Formula & Case & Theory & Remark & Quadrupole coupling C_Q of ¹¹⁵In [MHz] & Field-gradient asymmetry η \\
\hline
amorphous InGaZnO4 of low density (4.75 g/cm³) & In atom (bonded to 6 O; 3.47 Å from the defect) at interstitial H (charge -1; as H on metal; nearest metals Ga at 1.7 Å, Zn at 1.8 Å, Ga at 3.1 Å, In at 3.4 Å and In at 3.5 Å) & r2SCAN & such values missed their lab check, which had only other elements; a learned potential made the glass; usually not the lowest form at this charge & -215 & 0.45 \\